First-principles data

According to v2-sregTM, the (100) facet of W$_{2}$GeSi$_{3}$ (space group P2$_{1}$/m) (9.1 Å thick layer) has a vacuum work function of 4.55 eV.